Simulation summary

r2SCAN+rVV10 gives VYO3 (Pnma, no. 62) (remark: the magnetic order is undecided) a magnetization M of 0.40 μB per atom. r2SCAN+rVV10 predicts that GaSr2GeP (Cmc2_1, no. 36) has a magnetization M of 0.00 μB per atom. optB86b-vdW gives Tl2Ba (P6_3/mmc, no. 194) a magnetization M of 0.00 μB per atom. r2SCAN+U gives Ba3CrO5 (I4/mcm) a magnetization M of 0.00 μB per atom.